formula; space group; case; theory; remark; average mass-only phonon-defect scattering rate at 0.5 THz [ns⁻¹]; average mass-only phonon-defect scattering rate at 1 THz [ns⁻¹]
wurtzite ZnO; P63mc; N on O's site, neutral, 1 unpaired electron, 1e20 defects/cm³; HSE06 (partly with r2SCAN force constants) + T-matrix and Boltzmann transport; "the same calculation in r2SCAN missed its lab check; leaves out scattering by the defect's spin or reorientation; the change in the bonds probably reaches beyond the atoms calculated; the longest shear waves are probably too slow"; 9.8e-06; 0.00014